crystal & symmetry & system & theory & remark & result \\
\hline
non-crystalline ZrO$_{2}$ layer over a non-crystalline Al$_{2}$O$_{3}$ underlayer & - & O atom (bonded to 3 Al at 1.78 to 1.97 Å; 2.4 Å from the defect's centre; 1.6 Å into the amorphous Al2O3 from the interface) at an O vacancy (charge 0; 0.3 Å into the amorphous Al2O3 from the interface) in a stack & HSE06 ΔSCF & atoms' shifts narrowly missed their lab check; one small model of the interface; includes this model's interface dipole & O 1s binding energy shift relative to the average inside the defect-free amorphous ZrO$_{2}$ 1.08 eV \\
α-cristobalite SiO$_{2}$ (101) with silanol number α$_{OH}$ = 4.9 nm⁻² (single silanols) & - & O atom (in CH4AlO; bonded to H and Al; accepting an H bond from O) of the adsorbed product of the step O-AlMe2* + H2O → O-AlMe(OH)* + CH4 (earlier: AlMe3 monomer binds at O-H and loses Me as CH4), coverage 0.61 per nm² & PBEsol ΔSCF on r2SCAN+rVV10 geometries & not checked against measurements; the product may have lower forms & ΔE$_{B}$(O 1s) relative to O bound to 2 H in H$_{2}$O(g) -2.16 eV \\
clean β-Ga$_{2}$O$_{3}$(010) surface & - & O atom (in C5HF6O2; bonded to C; accepting an H bond from O) of reacted hexafluoroacetylacetone (enol) (split into C5HF6O2 (on Ga and O) and H (on O)), coverage 0.73 per nm² & r2SCAN ΔSCF on r2SCAN+rVV10 geometries & not checked against measurements; the surface is metastable, as it has a lower form; other products may be lower & core-level O 1s binding-energy shift (relative to O bonded to C in gaseous Hhfac) -1.30 eV; initial-state part of the O 1s shift (relative to O bonded to C in gaseous Hhfac) -0.16 eV; final-state (screening) part of the O 1s shift (relative to O bonded to C in gaseous Hhfac) -1.14 eV \\
amorphous In-Ga-Zn oxide (In:Ga:Zn = 1:3:6) & - & O atom (neighbours Zn at 1.91 Å (which has 3 O), Zn at 1.96 Å (5 O), In at 2.08 Å (4 O); 2.77 Å from the defect) at an O vacancy (charge 0; the missing O was bonded to 1 In, 1 Ga and 2 Zn; nearest metals Ga at 1.7 Å, Zn at 1.7 Å, Zn at 1.9 Å, In at 2.8 Å and Ga at 3.5 Å) & r2SCAN ΔSCF & not checked against measurements; a learned potential made the glass & O 1s XPS binding energy shift vs. the mean over O atoms in the defect-free film -0.74 eV \\
non-crystalline Al$_{2}$O$_{3}$ layer over a non-crystalline InGaZnO$_{4}$ underlayer & - & O atom (bonded to 2 Al at 1.70 to 1.77 Å with an angle of 133°; 2.2 Å from the defect's centre; 2.2 Å into the amorphous Al2O3 from the interface) at an O vacancy (charge 0; 0.4 Å into the amorphous Al2O3 from the interface) in a stack & PBEsol ΔSCF on HSE06 geometries & atoms' shifts narrowly missed their lab check; one small model of the interface; includes a wider rearrangement of the stack; not converged with the cell's size & O 1s CLS vs. the same atom with the defect absent -0.74 eV; O 1s core-level shift in the initial-state approximation, with respect to the same atom in the absence of the defect -0.41 eV \\
amorphous oxide of In and Ga in the atomic ratio 1:1 & - & random atom, defect-free & r2SCAN ΔSCF & not checked against measurements; a learned potential made the glass & O 1s ⟨ΔE$_{b}$⟩ over 32 sites (zero at the mean O binding energy of the film without defects) 0.05 eV; lowest O 1s core-level shift among 32 sites, relative to the mean O 1s binding energy of the defect-free film -0.88 eV; ΔBE(O 1s) relative to the O mean in the defect-free film (max of 32 sites) 1.05 eV; O 1s ΔBE spread (1σ over 32 sites) 0.47 eV; ΔE$_{B}$(O 1s) averaged over the 7 sites with a first coordination shell of 2 In and 1 Ga, measured from the mean O value in the film without defects -0.37 eV; ΔE$_{B}$(O 1s) averaged over the 6 sites with a first coordination shell of 2 In and 2 Ga, measured from the mean O value in the film without defects 0.43 eV \\
adsorbate-free Ir(111) & - & O atom (in C4CrO4; bonded to C; O-C 1.17 Å) of reacted Cr(CO)6 (split into C4CrO4 (on Ir) and 2 × CO (on Ir)), coverage 0.98 per nm² & RPBE ΔSCF on r2SCAN+rVV10 geometries & not checked against measurements; other products may be lower & ΔE$_{B}$(O 1s) relative to C-bonded O in Cr(CO)$_{6}$ gas with the surface's pre-adsorption work function added -3.57 eV \\
alpha-Al2O3 & R-3c & Pd on Al's site, charge +1, atom: O with 3 Al at 1.89 to 2.04 Å and 1 Pd at 1.99 Å, 2.0 Å from the defect & r2SCAN ΔSCF & such values missed their lab check & ΔBE(O 1s) vs. defect-free bulk 0.72 eV; O 1s BE shift due to initial-state effects, relative to the perfect lattice 1.59 eV; core-hole screening component of the oxygen 1s XPS chemical shift vs. the defect-free crystal -0.87 eV \\
amorphous In-Ga-Zn oxide (In:Ga:Zn = 2:1:2) & - & O atom (neighbours Ga at 1.91 Å (which has 5 O), In at 2.04 Å (5 O), In at 2.19 Å (6 O); 3.23 Å from the defect) at an O vacancy holding one H (charge -1; as H on metal; the missing O was bonded to 3 In; nearest metals In at 2.1 Å, In at 2.1 Å, In at 2.2 Å, Ga at 3.3 Å and In at 3.3 Å) & r2SCAN ΔSCF & not checked against measurements; a learned potential made the glass; metals trap two of the electrons, and in HSE06 such forms are almost never as stable as charge +1; without the cell's charged background, about 0.2 eV higher per unit of positive charge & O 1s XPS binding energy shift vs. the mean over O atoms in the defect-free film -0.92 eV \\
amorphous oxide of In and Zn in the atomic ratio 2:1 & - & hydroxyl's O at interstitial H (charge -1; with two electrons trapped on metals) & HSE06 ΔSCF on r2SCAN geometries & a learned potential made the glass; without the cell's charged background, about 0.2 eV higher per unit of positive charge; most sites may ionize in a larger cell; some sites aren't minima in HSE06; most sites include a lasting rearrangement of the glass; most sites are probably less stable than at charge +1 & O 1s ⟨ΔE$_{b}$⟩ over 8 sites (zero at the mean O binding energy of the film without defects) 0.95 eV; lowest O 1s core-level shift among 8 sites, relative to the mean O 1s binding energy of the defect-free film 0.52 eV; ΔBE(O 1s) relative to the O mean in the defect-free film (max of 8 sites) 1.34 eV \\
β-Si3N4 & P63/m & Al on Si's site next to interstitial O, charge -1, atom: O with 1 N at 1.51 Å and 1 Al at 1.88 Å, part of the defect & r2SCAN ΔSCF & such values missed their lab check & O 1s BE shift referenced to the oxygen-on-nitrogen defect with charge +1 -3.73 eV; initial-state O 1s binding-energy shift with respect to the O_N defect with charge +1 -3.53 eV; core-hole screening contribution to the O 1s binding-energy shift with respect to substitutional O_N with charge +1 -0.20 eV \\
amorphous oxide of Ga and Zn in the atomic ratio 1:2 & - & O atom (of a hydroxyl; neighbours Zn at 1.93 Å (which has 4 O), Zn at 2.00 Å (4 O); H at 0.973 Å; 0.97 Å from the defect) at interstitial H (charge -1; as a hydroxyl; nearest metals Zn at 2.5 Å, Zn at 2.7 Å, Zn at 2.8 Å, Ga at 2.9 Å and Ga at 3.0 Å) & r2SCAN ΔSCF & a learned potential made the glass; it may ionize in a larger cell; metals trap two of the electrons, and in HSE06 such forms are almost never as stable as charge +1; without the cell's charged background, about 0.2 eV higher per unit of positive charge & O 1s XPS binding energy shift vs. the mean over O atoms in the defect-free film 0.47 eV \\